Computed values

1. 4H-CSi (space group P6_3mc), Cd incorporated on the Si sublattice, 4H polytype, charge 0, spin 1, on the hexagonal site of Si, about Cs symmetry, nucleus: Si with 4 C at 1.83 to 1.90 Å, 1.83 Å from the atom with the most spin, mean of 2 alike: DD-PBE0 on HSE06 geometries (remark: the isotropic part lacks core polarization) A_iso(²⁹Si) 10.0 MHz, anisotropic HF interaction constant b for ²⁹Si (defined by A∥ = a + 2b) 0.13 MHz
2. diamond cubic Si (space group Fd-3m), Se–N defect pair (Se_Si–N_Si), charge 0, spin 1/2, about C3v symmetry, nucleus: Si with 3 Si at 2.33 to 2.35 Å and 1 Se at 2.42 Å, with the most spin, mean of 3 alike: HSE (remark: the cell is far too small for this state; sensitive to the k-mesh; the isotropic part lacks core polarization) A_iso(²⁹Si) -12.2 MHz, anisotropic HF interaction constant b for ²⁹Si (defined by A∥ = a + 2b) -5.94 MHz